First-principles data

| Formula | Space group | Functional | Formation energy [eV per atom] |
|---|---|---|---|
| Li2Zr7S9 | P3m1 | DFT-PBEsol | -1.72 |
| Co₄Mn₂NbTi | #123 | DFT-r2SCAN | -0.30 |
| BiCa₇F₁₆LiLu₂S₄ | #107 | r2SCAN+rVV10 | -3.64 |
| AgAs₂CsGePt₉ | #38 | DFT-r2SCAN | -0.32 |
| Ti8C4N3 | C2/m | DFT-r2SCAN | -1.38 |
| B₃MoW₂ | #63 | vdW-DF-cx | -0.44 |
| AlV2N3 | R-3m | DFT-r2SCAN | -1.32 |
| AlO₄Tl₅ | #14 | DFT-r2SCAN | -1.29 |
| HfSe | R-3m | rev-vdW-DF2 | -0.79 |
| NbMoO4 | I41md | r2SCAN+U | -2.59 |
| YTe (yttrium monotelluride) | #63 | DFT-r2SCAN | -1.40 |
| N₂Sc₂Ti | #164 | r2SCAN+D4 | -1.72 |
| Au3Cd2In | P2/c | DFT-r2SCAN | -0.20 |
| ZnInNS | R3m | r2SCAN+rVV10 | -0.52 |
| AuGa | #62 | DFT-PBEsol | -0.25 |
| GeHfLaNbO₁₆Zr₄ | #4 | DFT-r2SCAN | -3.38 |